Simulation summary

Formula	Space group	Method	Result
trigonal TiTa₁₀Nb₃C₇	P3m1	r2SCAN, intrinsic part, bands filled at 300 K	spin Hall conductivity in r2SCAN -1173 ħ/e S/cm
Ta9IrSb2	P-3c1	r2SCAN, intrinsic part, bands filled at 300 K	spin Hall conductivity in r2SCAN -1163 ħ/e S/cm; spin Hall conductivity in r2SCAN with the spin along its own flow 186 ħ/e S/cm
NaBiSb	P-6m2	r2SCAN, intrinsic part, bands filled at 300 K	spin Hall conductivity in r2SCAN 331 ħ/e S/cm; spin Hall conductivity in r2SCAN with the spin along its own flow 283 ħ/e S/cm
hexagonal Rh₄PbBi₃	P6̄m2	r2SCAN, intrinsic part, bands filled at 300 K	spin Hall conductivity in r2SCAN -26 ħ/e S/cm; spin Hall conductivity in r2SCAN with the spin along its own flow 106 ħ/e S/cm